We ran DFT (r2SCAN) on InRe2Hf3 (P4/mmm, tetragonal) and found that its shear modulus is 81 GPa and its Young's modulus is 208 GPa.